Simulation summary

* CdSn3O4 (P21/m), neutral Cd-on-Sn antisite defect (site 2 of 3), 32-atom simulation cell, with respect to the elemental phases: optB86b-vdW (remark: doubtful: it includes the strain energy of another functional's geometry) defect formation energy 1.90 eV
* TiWB2 (Amm2): r²SCAN lattice constant a 3.071 Å, lattice constant b 3.171 Å, lattice constant c 8.408 Å
* SnS2 (I41/amd), C-on-S substitution, site fraction 1/16: LDA (remark: doubtful: it includes the strain energy of another functional's geometry) substitution energy 5.53 eV
* BaPdS2 (Cmcm): SevenNet-0+D3(BJ) (machine-learned potential) energy of formation -1.33 eV/atom
* Sn8Ge2S9Se (P1): HSE12 (remark: doubtful: the k-points may have missed a band edge, or a crossing of bands) computed widest gap near the Fermi level 0.267 eV, computed gap between filled and empty levels 0.267 eV
* Rb2KCu3As2 (R-3m), neutral Cu vacancy, supercell size: 32 atoms: r2SCAN+D3(BJ)-ATM net spin moment of the cell 1 μB, largest spin moment on one atom 0.134 μB
* Ti2CoNi2Si4 (P3m1), neutral Ni vacancy (next to 5 Si and 3 Ti), 36-atom simulation cell, with respect to the elemental phases: MACE-MPA-0 (machine-learned potential) defect formation energy 2.01 eV
* In4HgTe3 (P2/c), neutral In vacancy (next to 1 Hg and 5 Te), 32-atom simulation cell, with respect to the elemental phases: r²SCAN defect formation energy 0.55 eV
* L10 VRh (101) surface, 4.3 Å thick film: HSE06 (remark: doubtful: the cells may differ in a second way, such as a distortion that only some of them made, so their differences needn't come from the stated change) density of states within about 0.2 eV of the Fermi level 1.066 states/eV per atom
* Rh2O3(II)-type Al2O3, vanadium-on-Al substitution, site fraction 1/16: vdW-DF net spin moment of the cell 2 μB, largest spin moment on one atom 1.772 μB
* MnAlSi (110) surface (I4mm), 8.5 Å thick film: r²SCAN surface energy 1.65 J/m2
* MgLa2P2 (100) surface (P4/mbm), 11.5 Å thick film: HSE12s work function 3.12 eV
* TaWS4 (Pmmn), sheet, 3 layers: r2SCAN+D3(BJ) mean distance to the nearest neighbour 2.419 Å, height between the outermost atoms 15.37 Å, mean spacing of the layers 6.121 Å
* Al5As2Sb3 (R3m), (11-20) surface, 6.3 Å film: PBEsol ionization energy 5.07 eV
* orthorhombic CuGeO3 (Pmma), Se substituting for Ge, 12.5% Se: PBEsol+SOC (remark: not the ground state; doubtful: the moment doesn't fit the electron count, so bands are partly filled on this k-mesh) net spin moment of the cell 4.774 μB, largest spin moment on one atom 0.535 μB, largest orbital moment on one atom, in size 0.052 μB
* TiNb2Ru4Al (R-3m), Pb-on-Al substitution, site fraction 1/4: r²SCAN density of states within about 0.4 eV of the Fermi level 0.703 states/eV per atom